| Compound | Symmetry | System | Theory | Remark | Substitution energy [eV] |
|---|---|---|---|---|---|
| Sc3In2Al | P4/mmm | substitutional Cd impurity at the In site (Cd_In), 1/8 substitution | r²SCAN | - | 0.39 |
| TiRh4Zn2Al | P4/mmm | V substituting for Ti, 1 in 4 | HSE | - | 1.37 |
| In3Ga2AsSb4 | P1 | Pb substituting for In (next to 1 As and 3 Sb), 1 in 9 | rMS-RPBEl | doubtful: it includes the strain energy of another functional's geometry | 0.81 |
| Bi4STe5 | P1 | substitutional Se impurity at the Te site (Se_Te) (site 5 of 5), 1/15 substitution | PET-OMat-S+D3(BJ) (machine-learned potential) | - | -0.21 |
| body-centered cubic Ta | - | substitutional Y (Y_Ta), 1/32 substitution | AM05 | doubtful: it includes the strain energy of another functional's geometry | 1.88 |
| MgCo2B2 | I4/mmm | substitutional Li impurity at the Mg site (Li_Mg), 1/5 substitution | r²SCAN | - | 0.50 |
| Mg2Ni3In3 | P63/mcm | substitutional Si impurity at the In site (Si_In), 1/12 substitution | HSE | doubtful: it includes the strain energy of another functional's geometry | -0.16 |
| Hf5S3Se5Te2 | P3m1 | substitutional I impurity at the Se site (I_Se) (site 2 of 5), 1/15 substitution | PET-OMat-S (machine-learned potential) | doubtful: it includes the strain energy of another functional's geometry | 0.62 |
| ScSbSeTe2 | - | substitutional Bi impurity at the Se site (Bi_Se) in a sheet, 1/4 substitution | N12 | - | 2.41 |
| BaSrSn2Se4 | P2/m | substitutional Bi impurity at the Se site (Bi_Se) (next to 1 Ba, 3 Sn and 2 Sr), 1/16 substitution | HSE | doubtful: it includes the strain energy of another functional's geometry | 2.60 |
| Sr3Au2Rh2Ge4 | C2/m | substitutional Ir impurity at the Rh site (Ir_Rh), 1/6 substitution | r2SCAN+SOC | doubtful: it includes the strain energy of another functional's geometry | 0.29 |
| Na2AgP | Cmcm | substitutional Pb impurity at the Na site (Pb_Na), 1/16 substitution | DFT-LDA | doubtful: it includes the strain energy of another functional's geometry | 1.38 |
| In3Sn | P4/mmm | substitutional Ga impurity at the Sn site (Ga_Sn), 1/8 substitution | HSE | doubtful | -0.07 |
| Hg3ZnS2Se2 | Pmm2 | substitutional As impurity at the Se site (As_Se), 1/8 substitution | MACE-MPA-0 (machine-learned potential) | - | 0.97 |
| PbSnO3 | R-3 | Bi substituting for Sn, 1 in 8 | HSE | doubtful: it includes the strain energy of another functional's geometry | 3.39 |
| enargite-type Cu3SbS4 | - | substitutional Bi impurity at the Cu site (Bi_Cu) (site 1 of 2), 1/12 substitution | r2SCAN+rVV10 | - | 1.11 |
| GaTaO4 | Cmmm | substitutional N impurity at the O site (N_O) (next to 1 Ga and 2 Ta), 1/16 substitution | GGA-PBEsol | - | 4.83 |
| In2Ga5As2Sb5 | Imm2 | substitutional Se impurity at the As site (Se_As), 1/4 substitution | HSE | doubtful | 0.28 |
| HfSnS3Se | Imm2 | substitutional P impurity at the S site (P_S) (site 1 of 3), 1/12 substitution | PET-OMat-S (machine-learned potential) | - | 2.37 |
| Sr2Pt4Zn3In | P-4m2 | substitutional Sn impurity at the In site (Sn_In), 1/4 substitution | PET-OMAD-S (machine-learned potential) | - | -0.20 |
| Zn8S5Se3 | Pmm2 | substitutional Ga impurity at the Zn site (Ga_Zn) (site 4 of 5), 1/16 substitution | HSE | doubtful: it includes the strain energy of another functional's geometry | 1.93 |
| Ga5AlNP5 | Pm | substitutional Zn impurity at the Ga site (Zn_Ga) (site 4 of 5), 1/10 substitution | PET-OMat-S+D3(BJ) (machine-learned potential) | - | 0.92 |
| scheelite-type HfGeO4 | - | substitutional La impurity at the Hf site (La_Hf), 1/4 substitution | SevenNet-l3i5 (machine-learned potential) | - | 2.90 |
| LaCu2Sb2 | Cmme | Bi substituting for Sb (4-fold site), 1 in 12 | BEEF-vdW | doubtful: it includes the strain energy of another functional's geometry | 0.46 |
| Bi4Ta2O11 | P-1 | substitutional Cd impurity at the Bi site (Cd_Bi) (site 3 of 4), 1/8 substitution | r²SCAN | - | 0.84 |
| Zr5Ge3 | P63/mcm | substitutional Mn impurity at the Zr site (Mn_Zr) (8-fold site), 1/20 substitution | SevenNet-0 (machine-learned potential) | - | 1.36 |
| In2Ga3Al3P8 | Pm | substitutional Ti impurity at the Al site (Ti_Al) (site 2 of 3), 1/6 substitution | HSE | doubtful: it includes the strain energy of another functional's geometry | 0.54 |
| CsBiN | C2/m | substitutional P impurity at the N site (P_N), 1/8 substitution | PET-OMAD-S (machine-learned potential) | - | 0.70 |
| Nb2W2S5Se3 | P1 | substitutional Te impurity at the Se site (Te_Se) (site 3 of 3), 1/6 substitution | DFT-LDA | doubtful: it includes the strain energy of another functional's geometry | 0.77 |
| Ba2WO5 | Pnma | substitutional Ti impurity at the W site (Ti_W), 1/4 substitution | TM | doubtful: it includes the strain energy of another functional's geometry | 1.43 |
| Pd2ZnIn | P4/mmm | substitutional Cd impurity at the In site (Cd_In), 1/8 substitution | HSE | - | 0.08 |
| Ga5Al2As7 | Imm2 | substitutional Ge impurity at the Ga site (Ge_Ga) (site 3 of 3), 1/10 substitution | GGA-PBEsol | doubtful | 1.25 |